Computed values

We ran r²SCAN+rVV10 on C$_{9}$H$_{5}$NO$_{3}$ (Pbcn, orthorhombic) and found that its atomic volume is 10.3 A^3/atom. When MgBiFrTe$_{3}$ (P2$_{1}$/m, monoclinic) is calculated with r²SCAN+rVV10, the atomic volume is 40.7 A^3/atom.